Ti3Sn2O10 [Cmm2] was studied in DFT-r2SCAN, where its powder d equals 1.06 pm/V, its largest d with pump and harmonic polarised alike equals 1.69 pm/V and its Miller ratio equals 0.011 pm/V. Within DFT-r2SCAN, BaZnSnF₆ [#143] is found to have a powder d of 0.34 pm/V, a largest d with pump and harmonic polarised alike of 0.74 pm/V and a Miller ratio of 0.057 pm/V. CdZnSe2 [Cm] was studied in DFT-r2SCAN, where its powder d equals 22.9 pm/V, its largest d with pump and harmonic polarised alike equals 34.4 pm/V and its Miller ratio equals 0.138 pm/V. Within DFT-r2SCAN, BaCaTi2O6 [Amm2] is found to have a powder d of 12.3 pm/V, a largest d with pump and harmonic polarised alike of 14.7 pm/V and a Miller ratio of 0.220 pm/V. Within DFT-r2SCAN, Y₄C₃ [#220] is found to have a powder d of 82.2 pm/V, a largest d with pump and harmonic polarised alike of 112 pm/V, a refractive index of 3.706 and a Miller ratio of 0.040 pm/V. CuGaSeS [I212121] was studied in DFT-r2SCAN, where its powder d equals 27.4 pm/V, its largest d with pump and harmonic polarised alike equals 37.5 pm/V and its Miller ratio equals 0.069 pm/V. NaBa4CuO4(CO3)2 [I-42m] was studied in DFT-r2SCAN, where its powder d equals 1.99 pm/V, its largest d with pump and harmonic polarised alike equals 2.72 pm/V and its Miller ratio equals 0.128 pm/V. Ag2Ga2TeS3 [C2] was studied in DFT-r2SCAN, where its powder d equals 31.6 pm/V, its largest d with pump and harmonic polarised alike equals 55.8 pm/V and its Miller ratio equals 0.140 pm/V. bismuth tungsten oxide (Bi₂WO₆) [#41] was studied in DFT-r2SCAN, where its powder d equals 7.23 pm/V, its largest d with pump and harmonic polarised alike equals 9.86 pm/V and its Miller ratio equals 0.071 pm/V. Within DFT-r2SCAN, beta-tin difluoride is found to have a powder d of 0.17 pm/V, a largest d with pump and harmonic polarised alike of 0.23 pm/V and a Miller ratio of 0.015 pm/V. NaTb(SO₄)₂·H₂O [#152] was studied in DFT-r2SCAN, where its powder d equals 0.00 pm/V, its largest d with pump and harmonic polarised alike equals 0.01 pm/V and its Miller ratio equals 0.001 pm/V. YCuTe2 [P3m1] was studied in DFT-r2SCAN, where its powder d equals 49.3 pm/V, its largest d with pump and harmonic polarised alike equals 61.5 pm/V and its Miller ratio equals 0.053 pm/V. Within DFT-r2SCAN, Cu3MgScSe4 [P-43m] is found to have a powder d of 9.65 pm/V, a largest d with pump and harmonic polarised alike of 13.2 pm/V, a refractive index of 2.586 and a Miller ratio of 0.052 pm/V. Within DFT-r2SCAN, WZ indium monophosphide is found to have a powder d of 35.7 pm/V, a largest d with pump and harmonic polarised alike of 77.8 pm/V and a Miller ratio of 0.063 pm/V. mercury hydroxyfluoride (Hg(OH)F) [#19] was studied in DFT-r2SCAN, where its powder d equals 0.63 pm/V, its largest d with pump and harmonic polarised alike equals 0.86 pm/V and its Miller ratio equals 0.044 pm/V. Within DFT-r2SCAN, Ag₂Bi₂O₂SeS [#99] is found to have a powder d of 6.88 pm/V, a largest d with pump and harmonic polarised alike of 10.4 pm/V and a Miller ratio of 0.008 pm/V.